DFT results

[G0W0@r2SCAN, with spin-orbit coupling where it matters, averaged at 300 K, over all directions] AgAlBeTe3 (space group Cc, monoclinic), start: r²SCAN, carriers: holes: direction-averaged hole mass from G0W0 = 0.66 m_e